First-principles data

When Zn on Mg's site in MgO (Fm-3m) (charge 0, atom: Mg with 6 O at 2.10 Å, 3.0 Å from the defect) is calculated with PBEsol ΔSCF on r2SCAN geometries (remark: such values missed their lab check, which had only other elements; the frozen core may make Mg's shifts 10 to 20% too large), the binding-energy shift of the Mg 2p photoemission peak from its position in the defect-free material is 0.01 eV.
When a S–Mg defect pair (S<sub>O</sub>–Mg<sub>Si</sub>) in alpha-quartz SiO<sub>2</sub> (P3<sub>2</sub>21) (charge +2, atom: Mg with 4 O at 1.88 to 2.10 Å and 1 Si at 2.62 Å, part of the defect) is calculated with r2SCAN ΔSCF (remark: such values missed their lab check, which had only other elements; the frozen core may make Mg's shifts 10 to 20% too large), the Mg 2p core-level shift with respect to Mg_Si in the -2 charge state is 7.22 eV, the initial-state component of the Mg 2p XPS chemical shift, referenced to magnesium substituting for silicon in the -2 charge state is 7.12 eV and the Mg 2p XPS shift due to final-state effects (referenced to magnesium substituting for silicon in the -2 charge state) is 0.10 eV.